Calculated properties

* MoWNbTa (space group F-43m), spin-orbit: if heavy: the Boltzmann equation for a metal (r2SCAN, scaled by Ziman's formula, with PBEsol's spin-orbit correction) phonon-limited resistivity at 77 K by Ziman's formula in r2SCAN, with any correction for spin-orbit coupling 0.69 μΩ cm
* Ni2SbAs (space group Pmmn), spin-orbit: if heavy: the Boltzmann equation for a metal (r2SCAN, scaled by Ziman's formula, with PBEsol's spin-orbit correction) phonon-limited resistivity at 77 K by Ziman's formula in r2SCAN, with any correction for spin-orbit coupling 2.60 μΩ cm
* ScTe2 (space group Immm), spin-orbit: if heavy: the Boltzmann equation for a metal (r2SCAN, scaled by Ziman's formula, with PBEsol's spin-orbit correction) phonon-limited resistivity at 77 K by Ziman's formula in r2SCAN, with any correction for spin-orbit coupling 8.66 μΩ cm
* Al7Hf6 (space group R-3m): the Boltzmann equation for a metal (r2SCAN, scaled by Ziman's formula, with PBEsol's spin-orbit correction) phonon-limited resistivity at 77 K by Ziman's formula in r2SCAN, with any correction for spin-orbit coupling 7.53 μΩ cm
* HfTiAlN (space group P63mc), spin-orbit: if heavy: the Boltzmann equation for a metal (r2SCAN, scaled by Ziman's formula, with PBEsol's spin-orbit correction) phonon-limited resistivity at 77 K by Ziman's formula in r2SCAN, with any correction for spin-orbit coupling 1.91 μΩ cm
* Bi4Hf3CsSb (space group P3m1): the Boltzmann equation for a metal (r2SCAN, scaled by Ziman's formula, with PBEsol's spin-orbit correction) phonon-limited resistivity at 77 K by Ziman's formula in r2SCAN, with any correction for spin-orbit coupling 16.21 μΩ cm
* RbLiScIn3Te6 (space group R3m), spin-orbit: if heavy: the Boltzmann equation for a metal (r2SCAN, scaled by Ziman's formula, with PBEsol's spin-orbit correction) phonon-limited resistivity at 77 K by Ziman's formula in r2SCAN, with any correction for spin-orbit coupling 15.73 μΩ cm
* Lu3Pd7Au2 (space group P4/mmm), spin-orbit: if heavy: the Boltzmann equation for a metal (r2SCAN, scaled by Ziman's formula, with PBEsol's spin-orbit correction) phonon-limited resistivity at 77 K by Ziman's formula in r2SCAN, with any correction for spin-orbit coupling 0.89 μΩ cm
* ZnPtSc2 (space group Fm-3m), spin-orbit: if heavy: the Boltzmann equation for a metal (r2SCAN, scaled by Ziman's formula, with PBEsol's spin-orbit correction) phonon-limited resistivity at 77 K by Ziman's formula in r2SCAN, with any correction for spin-orbit coupling 6.99 μΩ cm
* IrTa (space group Cmcm), spin-orbit: if heavy: the Boltzmann equation for a metal (r2SCAN, scaled by Ziman's formula, with PBEsol's spin-orbit correction) phonon-limited resistivity at 77 K by Ziman's formula in r2SCAN, with any correction for spin-orbit coupling 7.62 μΩ cm
* Ti4RbGe4Te4 (space group Cmmm), spin-orbit: if heavy: the Boltzmann equation for a metal (r2SCAN, scaled by Ziman's formula, with PBEsol's spin-orbit correction) phonon-limited resistivity at 77 K by Ziman's formula in r2SCAN, with any correction for spin-orbit coupling 3.56 μΩ cm
* Pd6ZrLu (space group Fm-3m), spin-orbit: if heavy: the Boltzmann equation for a metal (r2SCAN, scaled by Ziman's formula, with PBEsol's spin-orbit correction) phonon-limited resistivity at 77 K by Ziman's formula in r2SCAN, with any correction for spin-orbit coupling 0.84 μΩ cm
* Re2Mo3C4 (space group R3m), spin-orbit: if heavy: the Boltzmann equation for a metal (r2SCAN, scaled by Ziman's formula, with PBEsol's spin-orbit correction) phonon-limited resistivity at 77 K by Ziman's formula in r2SCAN, with any correction for spin-orbit coupling 3.10 μΩ cm
* Ca2Lu3N4 (space group R-3m), spin-orbit: if heavy: the Boltzmann equation for a metal (r2SCAN, scaled by Ziman's formula, with PBEsol's spin-orbit correction) phonon-limited resistivity at 77 K by Ziman's formula in r2SCAN, with any correction for spin-orbit coupling 0.67 μΩ cm
* Hf4BN3 (space group Pm-3m), spin-orbit: if heavy: the Boltzmann equation for a metal (r2SCAN, scaled by Ziman's formula, with PBEsol's spin-orbit correction) phonon-limited resistivity at 77 K by Ziman's formula in r2SCAN, with any correction for spin-orbit coupling 2.77 μΩ cm
* TaSc4N5 (space group Immm): the Boltzmann equation for a metal (r2SCAN, scaled by Ziman's formula, with PBEsol's spin-orbit correction) phonon-limited resistivity at 77 K by Ziman's formula in r2SCAN, with any correction for spin-orbit coupling 7.74 μΩ cm
* Mg8GeSb (space group Pmmm), spin-orbit: if heavy: the Boltzmann equation for a metal (r2SCAN, scaled by Ziman's formula, with PBEsol's spin-orbit correction) phonon-limited resistivity at 77 K by Ziman's formula in r2SCAN, with any correction for spin-orbit coupling 1.86 μΩ cm
* VTaN (space group P4/nmm), spin-orbit: if heavy: the Boltzmann equation for a metal (r2SCAN, scaled by Ziman's formula, with PBEsol's spin-orbit correction) phonon-limited resistivity at 77 K by Ziman's formula in r2SCAN, with any correction for spin-orbit coupling 1.43 μΩ cm
* Sc5As3Te2 (space group R-3m), spin-orbit: if heavy: the Boltzmann equation for a metal (r2SCAN, scaled by Ziman's formula, with PBEsol's spin-orbit correction) phonon-limited resistivity at 77 K by Ziman's formula in r2SCAN, with any correction for spin-orbit coupling 2.77 μΩ cm
* AuTcSc2 (space group Fm-3m), spin-orbit: if heavy: the Boltzmann equation for a metal (r2SCAN, scaled by Ziman's formula, with PBEsol's spin-orbit correction) phonon-limited resistivity at 77 K by Ziman's formula in r2SCAN, with any correction for spin-orbit coupling 1.23 μΩ cm
* LiCu2Sn (space group Pmmn): the Boltzmann equation for a metal (r2SCAN, scaled by Ziman's formula, with PBEsol's spin-orbit correction) phonon-limited resistivity at 77 K by Ziman's formula in r2SCAN, with any correction for spin-orbit coupling 2.08 μΩ cm
* Pt2Al (space group Fm-3m), spin-orbit: if heavy: the Boltzmann equation for a metal (r2SCAN, scaled by Ziman's formula, with PBEsol's spin-orbit correction) phonon-limited resistivity at 77 K by Ziman's formula in r2SCAN, with any correction for spin-orbit coupling 0.64 μΩ cm
* HfTaN (space group P3m1), spin-orbit: if heavy: the Boltzmann equation for a metal (r2SCAN, scaled by Ziman's formula, with PBEsol's spin-orbit correction) phonon-limited resistivity at 77 K by Ziman's formula in r2SCAN, with any correction for spin-orbit coupling 2.65 μΩ cm
* LuHf2Be2Ge2 (space group Immm), spin-orbit: if heavy: the Boltzmann equation for a metal (r2SCAN, scaled by Ziman's formula, with PBEsol's spin-orbit correction) phonon-limited resistivity at 77 K by Ziman's formula in r2SCAN, with any correction for spin-orbit coupling 3.47 μΩ cm